DFT results

Calculations on the reaction [TeO(OH)5]⁻ + H4SiO4 ⇌ [TeO(H3SiO4)(OH)4]⁻ + H2O in aqueous solution (ligand, in any protonation state: silicate) with ωB97M-V/SMD//B3LYP-D4 with 12 explicit outer waters (remark: not checked against measurements, and ωB97M-V/SMD's mean absolute error on binding constants is 1.8 log units) yield a log K_eq at 25 °C of -2.5 and a standard Gibbs energy of reaction (Δ_rG°) at 25 °C of 14.5 kJ mol⁻¹. Calculations on the aqueous equilibrium [Hf(HPO4)(OH)2(H2O)3] + H3PO4 ⇌ [Hf(HPO4)(H2PO4)(OH)(H2O)3] + H2O (ligand, in any protonation state: phosphate) with LC-ωPBE-D3(BJ)/SMD//B3LYP-D4 with no outer waters (remark: not checked against measurements, and ωB97M-V/SMD's mean absolute error on binding constants is 8.1 log units) yield a log K_eq at 25 °C of 10.9. Calculations on the formation of [Zr(H2PO4)(OH)(H2O)6]²⁺ from [Zr(OH)2(H2O)6]²⁺ and H3PO4 in aqueous solution with release of H2O (ligand, in any protonation state: phosphate) with r2SCAN-D4/SMD//B3LYP-D4 with no outer waters (remark: not checked against measurements, and ωB97M-V/SMD's mean absolute error on binding constants is 8.1 log units) yield a log K_eq at 25 °C of 5.9. Calculations on the reaction [WO3(OH)]⁻ + H4SiO4 ⇌ [WO3(H3SiO4)]⁻ + H2O in aqueous solution (ligand, in any protonation state: silicate) with r2SCAN-D4/SMD//B3LYP-D4 with no outer waters (remark: not checked against measurements, and ωB97M-V/SMD's mean absolute error on binding constants is 8.1 log units) yield a log K_eq at 25 °C of 0.6. Calculations on the aqueous equilibrium [CrO2F3]⁻ + HF ⇌ [CrOF4(OH)]⁻ with r2SCAN-D4/SMD//B3LYP-D4 with 12 explicit outer waters (remark: not checked against measurements, and ωB97M-V/SMD's mean absolute error on binding constants is 1.8 log units; a relaxation didn't converge; a species often fell apart among outer waters) yield a log K_eq at 25 °C of -20.3. Calculations on the reaction [NbO(OH)4(H2O)]⁻ + Cl⁻ + H⁺ ⇌ [NbOCl(OH)3(H2O)]⁻ + H2O in aqueous solution with DLPNO-CCSD(T)/CBS//B3LYP-D4 plus ωB97M-V/SMD solvation with no outer waters and a literature proton hydration energy (remark: not checked against measurements, and ωB97M-V/SMD's mean absolute error on binding constants is 8.1 log units) yield a log K_eq at 25 °C of 13.3. With DLPNO-CCSD(T)/CBS//B3LYP-D4 plus ωB97M-V/SMD solvation with no outer waters, we obtain for the reaction [Hf(OH)4(H2O)2] + C2H5NO2 ⇌ [Hf(C2H4NO2)(OH)3(H2O)2] + H2O in aqueous solution (ligand, in any protonation state: acetohydroxamate) (remark: not checked against measurements, and ωB97M-V/SMD's mean absolute error on binding constants is 8.1 log units) a log K_eq at 25 °C of 6.4. Calculations on the formation of [Ti(NH2O)(OH)(H2O)4]²⁺ from [TiO(H2O)5]²⁺ and NH2OH in aqueous solution with release of H2O (ligand, in any protonation state: hydroxylamine) with ωB97M-V/C-PCM//B3LYP-D4 with no outer waters (remark: not checked against measurements, and ωB97M-V/SMD's mean absolute error on binding constants is 8.1 log units) yield a log K_eq at 25 °C of 10.1. Calculations on the aqueous equilibrium [VO2(OH)2]⁻ + C3H4O4 ⇌ [VO2(C3H2O4)(H2O)]⁻ + H2O (ligand, in any protonation state: malonate) with DLPNO-CCSD(T)/CBS//B3LYP-D4 plus ωB97M-V/SMD solvation with no outer waters (remark: not checked against measurements, and ωB97M-V/SMD's mean absolute error on binding constants is 8.1 log units; a large T1 diagnostic) yield a log K_eq at 25 °C of 4.0. Calculations on ligand substitution in aqueous medium ([WO2(OH)2(H2O)2] + C4H6O6 ⇄ [WO(C4H4O6)(OH)2(H2O)] + 2 H2O) (ligand, in any protonation state: L-tartrate) with PBE0-D3(BJ)/SMD//B3LYP-D4 with no outer waters (remark: not checked against measurements, and ωB97M-V/SMD's mean absolute error on binding constants is 8.1 log units) yield a log K_eq at 25 °C of 5.0. Calculations on the reaction [TiO(OH)4]²⁻ + C3H4O4 ⇌ [TiO(C3H2O4)(OH)2]²⁻ + 2 H2O in aqueous solution (ligand, in any protonation state: malonate) with r2SCAN-D4/SMD//B3LYP-D4 with 12 explicit outer waters (remark: not checked against measurements, and ωB97M-V/SMD's mean absolute error on binding constants is 1.8 log units) yield a log K_eq at 25 °C of 13.7. With LC-ωPBE-D3(BJ)/SMD//B3LYP-D4 with no outer waters, we obtain for the solution equilibrium [SiO2(OH)2]^2- + C2H2O4 <=> [Si(C2O4)(OH)4]^2- with water as the solvent (ligand, in any protonation state: oxalate) (remark: not checked against measurements, and ωB97M-V/SMD's mean absolute error on binding constants is 8.1 log units) a log K_eq at 25 °C of 22.4. With ωB97M-V/SMD//B3LYP-D4 with 12 explicit outer waters plus a DLPNO-CCSD(T) correction found without them, we obtain for the reaction [MoO2(OH)2(H2O)] + C2H4O3 ⇌ [MoO2(C2H3O3)(OH)(H2O)] + H2O in aqueous solution (ligand, in any protonation state: glycolate) (remark: not checked against measurements, and ωB97M-V/SMD's mean absolute error on binding constants is 1.8 log units) a log K_eq at 25 °C of 8.4. With ωB97M-V/SMD//B3LYP-D4 with no outer waters, we obtain for the aqueous equilibrium [WO3F(OH)]²⁻ + HF ⇌ [WO2F2(OH)2]²⁻ (remark: not checked against measurements, and ωB97M-V/SMD's mean absolute error on binding constants is 8.1 log units) a log K_eq at 25 °C of 8.8 and a standard Gibbs energy of reaction (Δ_rG°) at 25 °C of -50.5 kJ mol⁻¹. Calculations on the addition of H⁺ and HSO4⁻ to [TiO(SO4)(H2O)4](aq) with loss of H2O to produce [Ti(SO4)2(H2O)4](aq) (ligand, in any protonation state: sulfate) with r2SCAN-D4/SMD//B3LYP-D4 with no outer waters and a literature proton hydration energy (remark: not checked against measurements, and ωB97M-V/SMD's mean absolute error on binding constants is 8.1 log units) yield a log K_eq at 25 °C of -2.8. With DLPNO-CCSD(T)/CBS//B3LYP-D4 plus ωB97M-V/SMD solvation with no outer waters, we obtain for the reaction [SiO2(OH)2]²⁻ + C2H5NO2 ⇌ [SiO(C2H3NO2)(OH)2]²⁻ + H2O in aqueous solution (ligand, in any protonation state: acetohydroxamate) (remark: not checked against measurements, and ωB97M-V/SMD's mean absolute error on binding constants is 8.1 log units) a log K_eq at 25 °C of 6.7. With r2SCAN-D4/SMD//B3LYP-D4 with 12 explicit outer waters, we obtain for the reaction [Sn(OH)4(H2O)2] + H3PO4 ⇌ [Sn(H2PO4)(OH)3(H2O)2] + H2O in aqueous solution (ligand, in any protonation state: phosphate) (remark: not checked against measurements, and ωB97M-V/SMD's mean absolute error on binding constants is 1.8 log units) a log K_eq at 25 °C of 0.8. Calculations on 1:1 complex formation in water (MoO(OH)3(H2O) + HF ⇄ MoOF(OH)2(H2O)2) with LC-ωPBE-D3(BJ)/SMD//B3LYP-D4 with no outer waters (remark: not checked against measurements, and ωB97M-V/SMD's mean absolute error on binding constants is 8.1 log units) yield a log K_eq at 25 °C of 6.0. With r2SCAN-D4/SMD//B3LYP-D4 with 12 explicit outer waters, we obtain for the aqueous equilibrium [TeCl2(OH)2(H2O)] + Cl⁻ + H⁺ ⇌ [TeCl3(OH)(H2O)] + H2O (remark: not checked against measurements, and ωB97M-V/SMD's mean absolute error on binding constants is 1.8 log units) a log K_eq at 25 °C of -3.0. Calculations on ligand substitution in aqueous medium ([Ti(OH)4(H2O)2] + C2H4O2 ⇄ [Ti(C2H3O2)(OH)3(H2O)] + 2 H2O) (ligand, in any protonation state: acetate) with ωB97M-V/C-PCM//B3LYP-D4 with no outer waters (remark: not checked against measurements, and ωB97M-V/SMD's mean absolute error on binding constants is 8.1 log units) yield a log K_eq at 25 °C of 6.3. With r2SCAN-D4/SMD//B3LYP-D4 with 12 explicit outer waters, we obtain for the reaction [Si(OH)4] + C6H8O7 ⇌ [Si(C6H6O7)(OH)2(H2O)] + H2O in aqueous solution (ligand, in any protonation state: citrate) (remark: not checked against measurements, and ωB97M-V/SMD's mean absolute error on binding constants is 1.8 log units) a log K_eq at 25 °C of -0.4. Calculations on the aqueous equilibrium [MoOF3(OH)(H2O)] + HF ⇌ [MoOF4(H2O)] + H2O with r2SCAN-D4/SMD//B3LYP-D4 with 12 explicit outer waters (remark: not checked against measurements, and ωB97M-V/SMD's mean absolute error on binding constants is 1.8 log units; a species often fell apart among outer waters) yield a log K_eq at 25 °C of -4.3. With ωB97M-V/SMD//B3LYP-D4 with 12 explicit outer waters plus a DLPNO-CCSD(T) correction found without them, we obtain for the aqueous equilibrium [ZrCl3(OH)(H2O)2] + Cl⁻ + H⁺ ⇌ [ZrCl4(H2O)2] + H2O (remark: not checked against measurements, and ωB97M-V/SMD's mean absolute error on binding constants is 1.8 log units) a log K_eq at 25 °C of -3.0. Calculations on the aqueous equilibrium [SiO(OH)3]⁻ + C2H4O2 ⇌ [Si(C2H3O2)(OH)4]⁻ (ligand, in any protonation state: acetate) with DLPNO-CCSD(T)/CBS//B3LYP-D4 plus ωB97M-V/SMD solvation with no outer waters (remark: not checked against measurements, and ωB97M-V/SMD's mean absolute error on binding constants is 8.1 log units) yield a log K_eq at 25 °C of 0.7.